Simulation summary

[detailed balance with unit sticking on rev-vdW-DF2] MoO2/Mo(110) adsorption system (remark: this method missed its lab check on binding energies; some starts fell apart, so it may be short-lived): log10(k_des/s⁻¹) at 200 °C = -48.4, log10(k_des/s⁻¹) at 300 °C = -36.7, log10(k_des/s⁻¹) at 400 °C = -28.6